DFT results

compound	space group	theory	magnetic moment [μB per atom]
Ta1 V1	Cmmm	DFT (r2SCAN)	0.0